First-principles data

According to r2SCAN, the Mg_i defect in tetragonal dimolybdenum nitride (Mo2N) (I41/amd, No. 141) has a Mg Bader charge of 1.57 e, a local magnetic moment on Mg of 0 μB, a trace of the relaxation volume tensor of 18.9 Å^3, a shortest Mg-N interatomic distance of 2.20 angstrom and a shortest Mg-Mo interatomic distance of 2.34 angstrom.
At the r2SCAN level, the Mg_Al–Va_Al center in rhombohedral lanthanum aluminate (charge -2, atom: Mg with 5 O at 1.94 to 1.99 Å, part of the defect) shows a ground-state Bader charge of Mg of 1.65 e.
At the r2SCAN level, Mg migration by the vacancy mechanism in NbAl3 (I4/mmm) (on Al's site, paired with a vacancy of Al) shows a net Bader charge of the Mg atom in the transition state of 1.54 e, a μ(Mg) at the transition state of 0 μB, a relaxation volume at the saddle point of 4.0 Å^3, a closest Mg-Al contact in the saddle-point configuration of 2.72 angstrom and a closest Mg-Nb contact in the saddle-point configuration of 2.88 angstrom.
At the r2SCAN level, Mg on B's site next to O on N's site in BN (F-43m) (charge 0, atom: Mg with 1 O at 1.81 Å and 3 N at 1.82 Å, part of the defect) shows a ground-state Bader charge of Mg of 1.56 e.
At the r2SCAN level, Mg hopping between interstitial positions in cubic niobium carbide (NbC) (Fm-3m, No. 225) shows a QTAIM charge of Mg in the ground-state configuration of 1.56 e, a magnetic moment of the magnesium atom in the minimum-energy configuration of 0 μB, a relaxation volume in the lowest-energy state of 18.3 Å^3, a d_min(Mg-C) in the lowest-energy configuration of 2.01 angstrom and a d_min(Mg-Nb) in the lowest-energy configuration of 2.34 angstrom.
According to r2SCAN, the Mg_Ta defect in tetragonal N5 Ta4 (I4/m, No. 87) has a Mg Bader charge of 1.73 e, a local magnetic moment on Mg of 0 μB, a trace of the relaxation volume tensor of -0.3 Å^3 and a shortest Mg-N interatomic distance of 2.12 angstrom.
At the r2SCAN level, the Mg_Al–Cu_i center in alpha-alumina (charge 0, atom: Mg with 6 O at 1.94 to 2.09 Å, 1 Cu at 2.15 Å and 1 Al at 2.48 Å, part of the defect) shows a ground-state Bader charge of Mg of 1.64 e.
At the r2SCAN level, the Mg_Cu–Mg_Cu center in cuprite cuprous oxide (charge +2, atom: Mg with 4 O at 1.94 to 2.12 Å, part of the defect) shows a ground-state Bader charge of Mg of 1.68 e.
According to r2SCAN, the F_O–Mg_Ti center in tetragonal strontium titanate (charge -1, on the O site with 2 Ti at 1.96 Å and 4 Sr at 2.76 Å, atom: Mg with 5 O at 1.99 to 2.02 Å and 1 F at 2.00 Å, part of the defect) has a ground-state Bader charge of Mg of 1.67 e.
At the r2SCAN level, the Mg_Ru defect in cubic Ru1 Ti1 (Pm-3m, No. 221) shows a Mg Bader charge of 1.50 e, a local magnetic moment on Mg of 0 μB, a trace of the relaxation volume tensor of 4.6 Å^3, a shortest Mg-Ti interatomic distance of 2.71 angstrom and a shortest Mg-Ru interatomic distance of 3.05 angstrom.